{"compound": "bare Mo(110)", "system": "surface Mo atom (bonded to 10 Mo, and to C of the adsorbate; level with the adsorbate-free surface's top heavy atom) beside the adsorbed product of the step C5H5* → C5H4* + H* (earlier: Cp is adsorbed alone), coverage 0.89 per nm²", "method": "PBEsol ΔSCF on r2SCAN+rVV10 geometries", "remark": "its lab check passed, but had no case like this; the product may have lower forms", "Mo 3d5/2 core-electron binding energy (CEBE) from EF on a scale anchored to one measured line [eV]": 227.66, "Mo 3d5/2 chemical shift referenced to the substrate's own Mo 3d5/2 line [eV]": -0.24}